We ran hybrid DFT (HSE06) on a nearest-neighbor Y_Hf–V_O pair in HfSiO₄ [I4₁/amd] and found that its metastable charge-state transition level (+/0) referenced to the VBM is 3.89 eV, its metastable charge-state transition level (+/0) under the CBM is 3.35 eV, its metastable charge-state transition level (0/−) referenced to the VBM is 3.42 eV and its metastable charge-state transition level (0/−) under the CBM is 3.82 eV.
When Mg on Hf's site next to interstitial H in monoclinic HfO2 [P21/c] is calculated with hybrid DFT (HSE06) (remark: the host may rearrange around Mg_Hf–H_i(+1)), the metastable charge-state transition level (+/0) referenced to the VBM is 1.33 eV and the metastable charge-state transition level (+/0) under the CBM is 4.36 eV.
We ran DFT (r2SCAN) on Al on Zr's site next to Mg on Zr's site in monoclinic ZrO2 [P21/c] (remark: the host may rearrange around Al_Zr–Mg_Zr(-1)) and found that its metastable charge-state transition level (−/2−) referenced to the VBM is 1.36 eV.
When a nearest-neighbor Al_Ga–V_Zn pair in InGaZnO₄ [P2/m] (ordered alloy structure) is calculated with DFT (r2SCAN) (remark: the host may rearrange around Al_Ga–v_Zn(0); Al_Ga–v_Zn can rearrange into a lower defect), the metastable charge-state transition level (0/−) referenced to the VBM is 0.10 eV.